[r2SCAN+U] RbFeIrO6 in C2: E_above_hull = 100 meV per atom, mass density = 4.99 g/cm³, heat of formation with spin-orbit effects included = -1.112 eV atom⁻¹
[r²SCAN] monoclinic Sc₂Cr₂Si₂C in C2/m, no. 12: magnetic moment per atom = 0.00 μ_B/atom
[r2SCAN+rVV10] Ba3Au4Sb4 in Immm: resistivity–mean free path product along the worst axis = 56.9 ×10⁻¹⁶ Ω m²
[r2SCAN+rVV10 shifted to the HSE06 gap] monoclinic LiPb₂NpTe₄ in P2/m, no. 10: theoretical absorption onset energy minus bandgap = 0.16 eV, E_onset (direct absorption, α = 10/μm) = 2.15 eV, direct absorption coefficient at 589 nm = 8.6 per μm, ideal solar cell efficiency for a 0.5 μm thick absorber with direct absorption only = 28.5 %
[r2SCAN+U+rVV10] monoclinic Mn₅TiO₁₂ in C2/m, no. 12: electron occupation of the 3d subshell per manganese atom = 4.8, occupied Mn 3d band center relative to the valence band maximum = -3.82 eV, electron occupation of the 3d subshell per titanium atom = 1.9, occupied Ti 3d band center relative to the valence band maximum = -3.47 eV, electron occupation of the 2p subshell per oxygen atom = 4.8, occupied O 2p band center relative to the valence band maximum = -2.78 eV
[r2SCAN+rVV10] monoclinic RhTiTe₄ in C2/m, no. 12: elastic stiffness constant C44 = 12.6 GPa, elastic stiffness constant C55 = 10.6 GPa, elastic stiffness constant C66 = 12.8 GPa, elastic stiffness constant C15 = 0.8 GPa, elastic stiffness constant C25 = -0.7 GPa, elastic stiffness constant C35 = -5.6 GPa
[r²SCAN] YZr in Cmcm: Zr–Zr nearest-neighbor distance = 2.91 Å, shortest Y–Zr bond length = 3.30 Å
[r2SCAN+rVV10] orthorhombic Na₄TlBr₅ in Immm, no. 71: theoretical Eg^dir (with SOC) = 3.07 eV
[r2SCAN+rVV10] MgCdTe2 in Amm2: elastic stiffness constant C11 = 55.2 GPa, elastic stiffness constant C12 = 12.9 GPa, elastic stiffness constant C13 = 21.9 GPa, elastic stiffness constant C22 = 34.6 GPa, elastic stiffness constant C23 = 16.4 GPa, elastic stiffness constant C33 = 27.2 GPa
[r²SCAN] LiMoO2(AsO4) in Pna21: electric field gradient Vzz at Li = -0.071 ×10²¹ V/m², asymmetry parameter η of the Li EFG tensor = 0.96, Li quadrupolar coupling magnitude = 0.068 MHz, highest Li NQR frequency = 0.039 MHz, electric field gradient Vzz at Mo = 11.2 ×10²¹ V/m², asymmetry parameter η of the Mo EFG tensor = 0.66
[r²SCAN] monoclinic Fe₆PdPt₃ in P2₁/m, no. 11: E_form = -0.19 eV atom⁻¹
[r²SCAN] V12NiGa3 in Pmmm: average Bader volume of V = 12.1 Å³, average Bader volume of Ni = 16.2 Å³, average Bader volume of Ga = 17.1 Å³
[r²SCAN] tetragonal Ni₂PdGa₃ in P4/mmm, no. 123: elastic stiffness constant C11 = 205 GPa, elastic stiffness constant C12 = 151 GPa, elastic stiffness constant C13 = 161 GPa, elastic stiffness constant C33 = 189 GPa, elastic stiffness constant C44 = 77.5 GPa, elastic stiffness constant C66 = 76.0 GPa
[r²SCAN] VIr5Al4 in P4/mmm: orbital-resolved DOS at EF for V 3d (eV⁻¹ per V atom) = 0.86, orbital-resolved DOS at EF for Ir 5d (eV⁻¹ per Ir atom) = 0.17, orbital-resolved DOS at EF for Al 3p (eV⁻¹ per Al atom) = 0.049
[r²SCAN] hexagonal CaAgSn in P6̄m2, no. 187: CIE L* = 76, a* = -1, color parameter b* = -6, chroma in the CIE L*a*b* colour space = 6
[r2SCAN+U] orthorhombic BiCr₂TiO₈ in Cmmm, no. 65: shortest Cr–O bond length = 1.92 Å, shortest Ti–O bond length = 1.95 Å, shortest Bi–O bond length = 2.06 Å
[r2SCAN shifted to the HSE06 gap] orthorhombic Na₂CuPdF₈ in Cmmm, no. 65: na(589 nm) = 1.61, refractive index for 589 nm light polarised parallel to the b-axis = 1.54, refractive index nc at 589 nm = 1.75
[r²SCAN] trigonal Co₂IrSb₆ in P3̄1m, no. 162: rigidity modulus = 58.0 GPa, E = 147 GPa, Poisson ratio = 0.27, mass density = 8.92 g/cm³, B = 104 GPa, universal anisotropy factor AU = 0.61
[r2SCAN+rVV10] C18H20CdN6O8 in P-1: me* = 9.30 m0
[r2SCAN+rVV10] orthorhombic C₇H₁₀S₂ in Fdd2, no. 43: E_form = -0.03 eV atom⁻¹
[HSE06] LiAg2NbSe4 in P-42m: theoretical energy gap = 1.90 eV
[r2SCAN+rVV10] Rb2ScPuSe4 in P2/m: density-of-states mass of conduction electrons = 8.0 m0, effective density of states in the conduction band at room temperature = 5.7e+20 per cm³, gap to the next-higher conduction band in the same spin channel = 0.14 eV, energy separation to the opposite-spin conduction band minimum = 0.42 eV, effective mass of holes = 0.59 m0, hole DOS mass mdh = 0.55 m0
[r²SCAN] monoclinic Ba₈Sr₂Mg in C2/m, no. 12: slope of ln(magnetic moment) vs. ln(volume) = 0.15, B = 9.4 GPa
[r²SCAN] cubic V₆CoSi in Pm3̄, no. 200: average Bader volume of V = 11.2 Å³, average Bader volume of Co = 16.0 Å³, average Bader volume of Si = 17.5 Å³